Simulation summary

the gas-phase dissociative electron attachment e⁻ + AuMe(PH3) → Au(PH3) + CH3⁻ was studied in CCSD(T)//ωB97X-D3(BJ) (remark: not checked against measurements), where its thermochemical threshold at 0 K equals 3.16 eV. Within HSE06 on r2SCAN geometries, an O atom (neighbours Zn at 1.97 Å (which has 4 O), Zn at 2.03 Å (5 O), In at 2.18 Å (5 O), In at 2.26 Å (6 O); 2.44 Å from the defect) at interstitial H (charge 0; as H on metal; nearest metals Zn at 1.7 Å, Zn at 1.8 Å, In at 2.3 Å, In at 2.7 Å and Zn at 3.5 Å) in amorphous In-Zn oxide (In:Zn = 1:2) (remark: a learned potential made the glass; this form is never the stable one in HSE06) is found to have an A_iso(¹⁷O) of -25.3 MHz, a principal ¹⁷O hyperfine coupling constant of smallest magnitude of -12.2 MHz, an intermediate-magnitude principal value of the ¹⁷O hyperfine tensor of -12.3 MHz and a principal value of A(¹⁷O) with the largest magnitude of -51.3 MHz. the Σ67 (972)[-111] symmetric tilt grain boundary in bcc W was studied in r2SCAN + Landauer transport (remark: this method missed its lab check; may not be converged), where its specific resistance equals 1.32 fΩ m², its average reflection probability R equals 52.1 % and its G/A (Landauer) equals 0.3934 ×10¹⁵ S/m². Within transition-state theory on ωB97M-V//r2SCAN+rVV10, the reaction N-H* + Ru(tmm)(CO)3 → N-Ru(CO)3(tmm·H)* (Ru(tmm)(CO)3 = tricarbonyl(trimethylenemethane)ruthenium) at a full inhibitor layer of HCOOH (bound by HCOOH + NH2* → CHO2* + NH3; 4.3 per nm²) on amorphous Si3N4 with 4.3 NH2 and 4.3 NH per nm² (1.16 nm² cell, gas at 10 Pa) (remark: not checked against measurements; from a constrained structure, not a true saddle; its edge-sharing tetrahedra may be unusually reactive; one patch of a glass that a learned potential made; the slab has a lower form; the true top may be higher; with estimated vibrations) is found to have an Arrhenius parameter Ea for the rate constant from the adsorbed state at 250 °C of 1.56 eV, a decadic logarithm of the rate coefficient in s⁻¹ for reaction out of the adsorbed state at 250 °C of -1.8, a base-10 logarithm of the reverse rate coefficient in s⁻¹ at 250 °C of 1.2 and a log10 of the forward turnover frequency in s⁻¹ at 250 °C, neglecting the reverse reaction of -9.8. the loss of one Cl atom from adsorbed Al(CH₃)Cl to the Rh(211) surface, leaving Al(CH₃)* and Cl* was studied in harmonic transition-state theory on RPBE//rev-vdW-DF2, where its log10 of the forward rate coefficient in s⁻¹ at 200 °C equals 10.9, its log10 of the forward rate coefficient in s⁻¹ at 300 °C equals 11.2, its log10 of the forward rate coefficient in s⁻¹ at 400 °C equals 11.4 and its log₁₀(k_−1/s⁻¹), reverse step, per site with θ = 1 for each reacting adsorbate, T = 300 °C equals 4.4. Within r²SCAN, wurtzite Ga₀.₇₅Sc₀.₂₅N with 2.08% B on the cation sublattice (stress-free, one quasi-random Ga35Sc12BN48 cell) (remark: not checked against measurements) is found to have a piezoelectrically stiffened longitudinal sound velocity along the c axis of 7.35 km/s. Within PBEsol, the Σ13 (431)[-111] symmetric tilt grain boundary in diamond-cubic C (remark: not checked against measurements) is found to have a grain-boundary energy, γGB of 3.359 J/m^2. Within HSE06 (relaxed in HSE06), O₂ as a molecular interstitial in an amorphous oxide with cation composition In:Zn = 5:1 (at a site beside a void where it rests at charge 0 as a triplet O2 molecule, with O bonded to no metal, and O bonded to no metal) (remark: a learned potential made the glass; not checked against measurements, and a related check on crystals missed; one site in one model; includes a lasting rearrangement of the glass) is found to have a (0/2-) transition level below the conduction band of -0.03 eV and a (-/2-) double acceptor level below the conduction band of -0.10 eV.